Calculated properties

DFT-PBEsol run on CrMg3N4 in Pmn2_1, O substituting for N (site 2 of 3), 1/16 substitution finished: net spin magnetic moment per cell = 1 μ_B, highest spin magnetic moment among all atomic sites = 0.655 μ_B
DFT-r2SCAN run on Al4Zn4Mg5 in P-1, neutral Al-on-Zn antisite, supercell size: 26 atoms finished: average nearest-neighbor outward relaxation at the defect site = 0.043 Å, largest atomic shift in the host crystal = 0.083 Å